First-principles data

PBE0-D3(BJ)/SMD//B3LYP-D4 with 12 explicit outer waters run on reaction [Ge(OH)5]⁻(aq) + C4H6O5(aq) ⇌ [Ge(C4H4O5)(OH)3]⁻(aq) + 2 H2O, ligand, in any protonation state: L-malate (remark: not checked against measurements, and ωB97M-V/SMD's mean absolute error on binding constants is 2.5 log units) finished: log Keq at 25 °C = 8.6
LC-ωPBE-D3(BJ)/SMD//B3LYP-D4 with no outer waters run on reaction [VO2(C3H4O4)(H2O)3]⁺ + C3H4O4 ⇌ [VO(C3H3O4)(C3H4O4)(OH)]⁺ + 3 H2O in water, ligand, in any protonation state: malonate (remark: not checked against measurements, and ωB97M-V/SMD's mean absolute error on binding constants is 9.3 log units) finished: log Keq at 25 °C = -0.4